DFT results

LDA predicts that RbCsZn2As2 in P-3m1 has an elastic modulus C13 of 11.40 GPa, an elastic modulus C33 of 55.75 GPa, an elastic modulus C44 of 16.95 GPa, an isotropic Poisson ratio (VRH) of 0.227, a longitudinal sound speed in the polycrystalline material of 3.798 km s⁻¹ and a transverse elastic wave velocity in the polycrystal of 2.258 km s⁻¹.

HSE gives CuAgZnSiSTe3 in P1 a computed lowest direct bandgap of 1.158 eV.

r²SCAN predicts that TaMoN in P4/nmm has an electronic density of states near the Fermi level (within about 0.2 eV) of 0.255 states/eV per atom.

r²SCAN predicts that CuYGe in P6_3mc (constrained to the CuYSn lattice) (remark: without LO-TO splitting) has a highest optical phonon frequency at Γ of 186 cm-1.

r²SCAN predicts that hcp Al in P6_3/mmc (ε_[0001] = +0.8%, uniaxial) has an electronic density of states near the Fermi level (within about 0.2 eV) of 0.386 states/eV per atom, a mean magnitude of the group velocity on the Fermi surface of 15.38 10⁵ m/s, an energy relative to the unstrained structure of 0.947 meV per atom and a σ (uniaxial, tension positive) of 1.676 GPa.

r²SCAN gives Ti3TaAl2C2 in P3m1 an electronic density of states near the Fermi level (within about 0.2 eV) of 0.340 states/eV per atom.

r2SCAN-L gives SrAg2GaGe in Imm2 an electronic density of states near the Fermi level (within about 0.2 eV) of 0.372 states/eV per atom.

GFN1-xTB (tight binding) predicts that In6NP4As in R3 (remark: without LO-TO splitting) has a highest optical phonon frequency at Γ of 380 cm-1.